Simulation summary

* Na3BN2 (P2_1/c), +1.6% (100) biaxial strain, out-of-plane dimension fixed: revTPSS hole mass (harmonic mean over directions) 3.441 m_e